DFT results

| formula | space group | theory | density of states within about 0.2 eV of the Fermi energy [states/eV per atom] |
|---|---|---|---|
| S2SnTe2Ti | P3m1 | HSE12s | 0.183 |